Calculated properties

## system of two uncharged Se atoms in free space, lowest-energy electronic solution found, vs. two non-interacting atoms
scalar-relativistic PBE0 results
remark: not checked against measurements
potential energy of interaction with the atoms 1.2 Å apart: 55.68 eV
potential energy of interaction with the atoms 1.3 Å apart: 35.06 eV
potential energy of interaction with the atoms 1.4 Å apart: 21.10 eV
potential energy of interaction with the atoms 1.5 Å apart: 11.72 eV
potential energy of interaction with the atoms 1.6 Å apart: 5.519 eV
potential energy of interaction with the atoms 1.8 Å apart: -1.012 eV

## polar orthorhombic (Pca21) ZrO2 with In on 6.25% of the cation sites and Nb on 6.25% of the cation sites, stress-free, one quasi-random Zr28In2Nb2O64 cell
PBEsol results
mean static dielectric constant at fixed strain: 27.0
ε_a at fixed strain (static, long axis): 23.1
strain-clamped static dielectric constant ε_bb: 29.6
static dielectric constant along the polar c axis at fixed strain: 28.3

## substitutional C on the S site in a freestanding pentagonal PdS2 monolayer
rev-vdW-DF2 results
remark: such values missed their lab check
charge-state transition level (0/1-) referenced to the VBM: 1.65 eV
charge-state transition level (0/1-) under the CBM: -0.35 eV
Fermi-level position of the 0/-1 charge-state transition, with the vacuum level as zero: -4.13 eV

## acid dissociation [ZrCl3(OH)(H2O)2] ⇌ [ZrCl3(OH)2(H2O)]⁻ + H⁺ in water
LC-ωPBE-D3(BJ)/SMD//B3LYP-D4 with no outer waters and a literature proton hydration energy results
remark: the same calculation in ωB97M-V/SMD missed its lab check; the method's mean absolute error on like measurements is 4.1 log units
−log K_a at 25 °C: 2.2

## wurtzite beryllium monoxide [P63mc], point defect Si_Be, N_defect = 1E+20 cm-3, zero defect charge
PBEsol (partly with r²SCAN force constants) + T-matrix and Boltzmann transport results
remark: the same calculation in r2SCAN missed its lab check; rough, as a distortion around the defect is nearly unstable
κ_L (⊥ c, 300 K): 118 W/m-K
κ_L ∥ c at room temperature: 133 W/m-K

## gallium mononitride (GaN), point defect Li_Ga, M_tot = 1 μ_B at q = -1, M_tot = 0 μ_B at q = -2
DD-r²SCAN results
charge-state transition level (1-/2-) referenced to the VBM: 1.45 eV
charge-state transition level (1-/2-) under the CBM: 2.24 eV

## gas-phase dissociative electron attachment e⁻ + FeCp(OH) → FeCp⁻ + OH
PBE0-D3(BJ)//ωB97X-D3(BJ) results
remark: not checked against measurements
thermodynamic threshold energy at 0 K: 3.73 eV

## aqueous conversion of [Si(C2H3O2)(OH)4]⁻ (trigonal bipyramidal, singlet, ligand bound by 1 carboxyl O) to [SiO(C2H3O2)(OH)2]⁻ (tetrahedral, singlet, ligand bound by 1 carboxyl O), balanced by liquid water; ligand, in any protonation state: acetate
PBE0-D3(BJ)/SMD//B3LYP-D4 with no outer waters results
remark: not checked against measurements
Gibbs energy change under standard-state conditions at 25 °C: 13.6 kJ/mol

## Cl on an outer site of N in free-standing monolayer MoSi2N4
dielectric-dependent range-separated hybrid r²SCAN results
most stable charge state for E_F at midgap: 0.00 e
maximum stable defect charge q_max: 2 e
lowest stable charge state: -1 e

## free pair of neutral nitrogen and xenon atoms, lowest-energy electronic solution found, vs. two non-interacting atoms
scalar-relativistic r²SCAN results
remark: not checked against measurements
potential energy of interaction with the atoms 0.5 Å apart: 788.2 eV
potential energy of interaction with the atoms 0.6 Å apart: 451.7 eV
potential energy of interaction with the atoms 0.7 Å apart: 275.5 eV
potential energy of interaction with the atoms 0.8 Å apart: 176.6 eV
potential energy of interaction with the atoms 0.9 Å apart: 115.9 eV
potential energy of interaction with the atoms 1 Å apart: 74.16 eV

## rock-salt scandium monosulphide [Fm-3m], r2SCAN-optimized geometry
LAK + Boltzmann transport with a constant relaxation time results
remark: the same calculation in r2SCAN missed its lab check on Hall coefficients for a constant mean free path
weak-field ordinary Hall coefficient at 295 K: -1.78 ×10⁻¹⁰ m³/C

## non-crystalline SiO2, one CO molecule, most favorable site in one cell, center to nearest glass atom 3.05 Å before insertion, shortest contact after insertion 2.99 Å for C–O
rev-vdW-DF2 on r²SCAN+rVV10 geometries results
remark: not checked against measurements; a learned potential made the glass
E_sol (vs. free gas, < 0 if bound): -0.22 eV